r2SCAN+rVV10 shifted to the HSE06 gap gives Gd2CaTe4 in P2/m a refractive index at long wavelengths of 2.77, an electronic permittivity of 7.68, a refractive index at 589 nm of 3.40, a birefringence at long wavelengths of 0.168, a birefringence at 589 nm of 0.486 and an onset of direct absorption at 1 per μm of 2.08 eV.
DFT-r2SCAN gives ordered SrHf0.75Zr0.25O3 in P-1 a nearest neighbours (Hf–O) of 2.08 Å, a nearest neighbours (Zr–O) of 2.10 Å and a nearest neighbours (Sr–O) of 2.52 Å.
DFT-r2SCAN predicts that Rh4Mg3Ge in I4/mmm has an interband ε2 (0.5 eV) of 23, an interband ε2 (0.75 eV) of 20, an interband ε2 (1 eV) of 18, an interband ε2 (1.25 eV) of 16, an interband ε2 (1.5 eV) of 18 and an interband ε2 (2 eV) of 18.
r2SCAN+rVV10 predicts that Ba2ZnZrSe5 in Cmc21 has a nearest neighbours (Zn–Se) of 2.37 Å, a nearest neighbours (Zr–Se) of 2.61 Å and a nearest neighbours (Ba–Se) of 3.16 Å.
DFT-r2SCAN gives Ag3InI6O18 in P-1 an electron density of states mass of 1.8 m_e, an effective density of conduction states at 300 K of 5.9e+19 per cm³, a distance to the next conduction band of 0.15 eV, a hole density of states mass of 14 m_e, an effective density of valence states at 300 K of 1.3e+21 per cm³ and a distance to the next valence band of 0.01 eV.
DFT-r2SCAN gives VTaS in P2_1/c a field gradient Vzz (Ta) of 16.9 ×10²¹ V/m², a field gradient's asymmetry (Ta) of 0.38, a quadrupole coupling size (Ta) of 1294 MHz, a highest NQR line (Ta) of 273 MHz, a field gradient Vzz (V) of 2.63 ×10²¹ V/m² and a field gradient's asymmetry (V) of 0.34.
DFT-r2SCAN gives LaMgAuGa2 in Imm2 a colour CIELAB (L*) of 79, a colour CIELAB (a*) of 3, a colour CIELAB (b*) of 1 and a colour CIELAB (C*) of 4.
DFT-r2SCAN gives Cu9LaSi4 in I4/mcm a states at the Fermi level of 0.20 per eV per atom.
DFT-r2SCAN gives VSrOF5 in Pbcm a nearest neighbours (V–O) of 1.57 Å, a nearest neighbours (V–F) of 1.84 Å and a nearest neighbours (Sr–F) of 2.42 Å.
DFT-r2SCAN predicts that Au4Ag5 in I4/mmm has a formation energy of -0.1 eV/atom.
r2SCAN+U shifted to the HSE06 gap predicts that CoRbFr2F6 in Immm has an onset of direct absorption at 10 per μm of 5.25 eV, a direct absorption at 589 nm of 0.00 per μm and an efficiency of an ideal solar cell 0.5 μm thick by direct absorption of 0.0 %.
r2SCAN+rVV10 predicts that C14H10CuN6O4 in Cc has a mean electron effective mass of 9.40 m_e.
DFT-r2SCAN predicts that Ti3Pt4In in Pmma has a states at the Fermi level per eV per atom of its element (Ti 3d) of 1.03, a states at the Fermi level per eV per atom of its element (Pt 5d) of 0.26, a states at the Fermi level per eV per atom of its element (In 5s) of 0.022 and a states at the Fermi level per eV per atom of its element (In 5p) of 0.21.
DFT-r2SCAN predicts that YLa5N4 in C2/m has a magnetisation of 0.013 T and a spin polarisation at Fermi level of 13 %.
r2SCAN+rVV10 shifted to the HSE06 gap gives AgGaTeSe in Cc a refractive index at long wavelengths of 2.88, an electronic permittivity of 8.29, a refractive index at 589 nm of 3.31, a birefringence at long wavelengths of 0.035, a birefringence at 589 nm of 0.084 and an onset of direct absorption at 1 per μm of 1.48 eV.
DFT-r2SCAN predicts that Ni2IrZn in Cmmm has an absorption of a small sphere in water (400 to 700 nm) of 16 μm²/μm³ and an absorption of a small sphere in water (700 to 1350 nm) of 3.7 μm²/μm³.
DFT-r2SCAN predicts that Zr3P in Pnma has a field gradient Vzz (P) of 1.76 ×10²¹ V/m² and a field gradient's asymmetry (P) of 0.53.
DFT-r2SCAN predicts that Zn8AuCu4 in I4/mmm has a nearest neighbours (Cu–Cu) of 2.47 Å, a nearest neighbours (Cu–Zn) of 2.47 Å and a nearest neighbours (Au–Zn) of 2.86 Å.
r2SCAN+rVV10 gives SnK3As3 in Cm a states at the Fermi level of 0.12 per eV per atom.
DFT-r2SCAN gives Bi2Pt5 in C2/c a states at Fermi level with spin-orbit coupling of 0.52 per eV per atom.
DFT-HSE06 predicts that CrLiRb2Cl6 in P-3m1 has a calculated band gap of 4.1 eV.
DFT-r2SCAN predicts that Rh2YCaAs2 in P-3m1 has a reflectance (450 nm) of 49 %, a reflectance (550 nm) of 46 %, a reflectance (633 nm) of 58 % and a reflectance (650 nm) of 60 %.
DFT-r2SCAN predicts that ordered Ba1.5Ca0.5Sn in Ibam has a mean Bader charge (Ba) of 1.13 e, a mean Bader charge (Ca) of 1.29 e and a mean Bader charge (Sn) of -2.34 e.
DFT-r2SCAN gives Rh2BaAsP in Cmcm an elastic constant (C11) of 185 GPa, an elastic constant (C12) of 55.4 GPa, an elastic constant (C13) of 37.4 GPa, an elastic constant (C22) of 110 GPa, an elastic constant (C23) of 58.2 GPa and an elastic constant (C33) of 198 GPa.
DFT-r2SCAN predicts that AlCu4Mn in Cmmm has a reflectance (450 nm) of 47 %, a reflectance (550 nm) of 51 %, a reflectance (633 nm) of 57 % and a reflectance (650 nm) of 59 %.
r2SCAN+rVV10 predicts that Sn2PaNa3Se6 in C2/m has an energy above hull of 2 meV/atom, a cohesive energy of 3.96 eV/atom, a density of 5.34 g/cm³ and a formation energy with spin-orbit coupling of -1.177 eV/atom.
r2SCAN+rVV10 gives Ta3In2Te6 in R32 a mean Bader basin volume (In) of 29.7 Å³, a mean Bader basin volume (Ta) of 16.5 Å³ and a mean Bader basin volume (Te) of 33.1 Å³.
r2SCAN shifted to the HSE06 gap gives Ag2CdSiTeS3 in Cm a refractive index at long wavelengths of 2.53, an electronic permittivity of 6.42, a refractive index at 589 nm of 2.78, a birefringence at long wavelengths of 0.121, a birefringence at 589 nm of 0.266 and an onset of direct absorption at 1 per μm of 2.03 eV.
DFT-r2SCAN gives IrRhCo6 in P-6m2 a mean Bader basin volume (Co) of 10.3 Å³, a mean Bader basin volume (Rh) of 14.9 Å³ and a mean Bader basin volume (Ir) of 16.9 Å³.
r2SCAN+rVV10 shifted to the HSE06 gap predicts that BiSrBaAt in R3m has a refractive index at 589 nm (across c) of 3.13 and a refractive index at 589 nm (along c) of 3.19.
r2SCAN+U gives Rb7EuFe6O2(PO4)8 in P-1 an elastic constant (C24) of -2.4 GPa, an elastic constant (C25) of 8.6 GPa, an elastic constant (C26) of 2.2 GPa, an elastic constant (C34) of 3.2 GPa, an elastic constant (C35) of 6.2 GPa and an elastic constant (C36) of -4.0 GPa.
DFT-r2SCAN predicts that AlAg2Sc in Fm-3m has a mean Bader basin volume (Sc) of 11.1 Å³, a mean Bader basin volume (Ag) of 22.7 Å³ and a mean Bader basin volume (Al) of 14.1 Å³.